short-circuited Mo(110)/Hf0.5Zr0.5O2(001)/Mo(110) capacitor with a polar Pca2_1 film, 8 cation planes thick, ordered alloy, bcc Mo strained to fit the film, abrupt single-domain model, polarization counted from cubic fluorite, with Al in place of all the outermost cations and 1/2 O removed for each outermost cation at its top interface, polarized toward the top interface, at the interface that the polarization points toward by r2SCAN+rVV10 (remark: not checked against measurements) -> areal density of contacts from the film's O to the electrode's Mo 10.1 per nm², shortest length of contacts from the film's O to the electrode's Mo 2.10 Å, mean length of contacts from the film's O to the electrode's Mo 2.18 Å, areal density of contacts from the film's Al to the electrode's Mo 17.7 per nm², shortest length of contacts from the film's Al to the electrode's Mo 2.67 Å, mean length of contacts from the film's Al to the electrode's Mo 2.93 Å
a shorted capacitor of polar (Pca21) Hf0.5Zr0.5O2 (001) between Mo-ended MoN(0001) electrodes, 8 cation planes thick, ordered alloy, NiAs-type MoN strained to fit the film, abrupt single-domain model, polarization counted from cubic fluorite, at the interface that the polarization points toward by r2SCAN+rVV10 (remark: not checked against measurements; the electrode is strained by up to 8.1%) -> areal density of contacts from the film's O to the electrode's Mo 7.6 per nm², shortest length of contacts from the film's O to the electrode's Mo 2.10 Å, mean length of contacts from the film's O to the electrode's Mo 2.11 Å, areal density of contacts from the film's Zr to the electrode's Mo 15.1 per nm², shortest length of contacts from the film's Zr to the electrode's Mo 2.88 Å, mean length of contacts from the film's Zr to the electrode's Mo 3.26 Å